Ta2MoAl8Ni (space group P3m1, no. 156) / PET-OMat-S (machine-learned potential) / stiffness matrix element C44: 57.54 GPa / isotropic Poisson ratio (VRH): 0.269 / longitudinal sound velocity v_l (polycrystalline): 5.886 km s⁻¹ / transverse acoustic velocity v_T in polycrystalline form: 3.309 km s⁻¹ / Debye characteristic temperature from elastic data: 442.9 K